Calculated properties

Formula, Case, Method, Remark, ⁷³Ge A-tensor principal component with the smallest absolute value [MHz], ⁷³Ge principal hyperfine coupling constant of intermediate magnitude [MHz], Largest-magnitude principal value of the ⁷³Ge hyperfine tensor [MHz]
diamond-cubic Ge, "P–vacancy pair (P_Ge–v_Ge), at the measured lattice, charge -2, spin 1/2, about Cs symmetry, nucleus: Ge with 4 Ge at 2.45 to 2.49 Å, 4.33 Å from the atom with the most spin, mean of 2 alike", HSE06 hybrid DFT, probably depends on the cell's size; sensitive to the k-mesh; the isotropic part lacks core polarization, -7.55, -7.87, -14.3